First-principles data

Calculations on a (131) slab of N₅Sc₆ [C2/m, no. 12] with r²SCAN yield an E_vac − EF of 2.50 eV.
Calculations on a (021) slab of HfNTi [Cmmm, no. 65] with r²SCAN yield an E_vac − EF of 4.08 eV.